Computed values

At the DD-r2SCANH with spin-orbit coupling level, ordered Rb$_{0.5}$K$_{0.5}$Br (R-3m, No. 166) shows a bandgap difference (lowest direct − fundamental, DD-r2SCANH) of 0.00 eV.

At the r2SCAN+rVV10 level, Ra5Te4Se (I4/m) shows a formation energy of -2.03 eV per atom.

At the r2SCAN+U level, AgCrF$_{3}$ (P-1, No. 2) shows an average volume per atom of 13.5 Å³/atom.

According to r2SCAN+rVV10, Bi$_{2}$Ca$_{2}$Cl$_{5}$Te (P-3m1, No. 164) has a magnetic moment per atom of 0.00 Bohr magnetons per atom.

According to DFT-r2SCAN, O$_{4}$RhTa (I4$_{1}$md, No. 109) has a ρ of 8.58 g/cc and a cohesive energy of 6.31 eV per atom.

At the DFT-r2SCAN level, CrCsTe$_{2}$ (R3m, No. 160) shows a ρ of 5.55 g/cc, an energy relative to the most stable decomposition products of -5 meV/atom and a cohesive energy of 2.97 eV per atom.

According to r2SCAN+U, Ac2NiMnO6 (P4/mmm) has a ρ of 9.06 g/cc, an energy relative to the most stable decomposition products of 45 meV/atom and a density of states at the Fermi energy of 0.09 per eV per atom.

According to DFT-r2SCAN, CaCo$_{3}$Si$_{2}$ (Imma, No. 74) has an average volume per atom of 13.6 Å³/atom.

At the r2SCAN+rVV10 level, BiCuI$_{4}$ (Imma, No. 74) shows a ρ of 5.87 g/cc, an energy relative to the most stable decomposition products of 53 meV/atom and a cohesive energy of 2.43 eV per atom.

At the r2SCAN+rVV10 level, trigonal Al1 As2 K1 Zn1 (#156) shows an average volume per atom of 23.4 Å³/atom.

At the r2SCAN+U level, hexagonal Cs2NaFeF6 (R-3m) shows a formation energy of -2.96 eV per atom.

According to r2SCAN+U, monoclinic Ba1 Ni1 O3 Rb1 (#12) has an average volume per atom of 18.2 Å³/atom.